Calculations on interstitial H in amorphous In-Si oxide (In:Si = 5:1) (155-atom sample no. 3, Fermi level at the conduction band minimum, against ½H2) with r²SCAN (remark: a learned potential made the glass; not checked against measurements) yield a formation energy at the most stable site (charge +1) of -1.47 eV and a formation energy at the most stable site (charge -1, counting only the hydride at -1) of 0.42 eV.
With HSE, we obtain for interstitial H in amorphous In-Sn-Zn oxide (In:Sn:Zn = 1:1:1) (150-atom sample no. 1, Fermi level at the conduction band minimum, against ½H2) (remark: a learned potential made the glass; not checked against measurements; includes a lasting rearrangement of the glass) a formation energy at the most stable site (charge -1, as a hydroxyl beside two trapped electrons) of 0.42 eV.